At the GGA-PBE level, the (11-20) surface of PTaC2 (space group R3m) (6.1 Å film) shows a theoretical smallest direct gap of 0.435 eV. At the GGA-PBE level, Sn₄Pt (110) (space group Ccce) (t_film = 5.6 Å) (remark: doubtful: it includes the strain energy of another functional's geometry) shows a surface energy of 0.5 J/m2. At the r2SCAN meta-GGA level, MgGaInO₄ (11-20) (space group R3m) (t_film = 8.4 Å) (remark: doubtful: it includes the strain energy of another functional's geometry) shows a surface energy of 1.4 J/m2. At the PET-OMAD-S (machine-learned potential) level, Hg2TeSe (space group P-4m2) shows a bulk modulus of 45 GPa.